r2SCAN+U+rVV10 run on AgMnCl4 (P2_1/c) finished: cell volume per atom = 22.3 A^3/atom
r2SCAN run on Ti2Ni5Pt (Cmcm) finished: cell volume per atom = 12.1 A^3/atom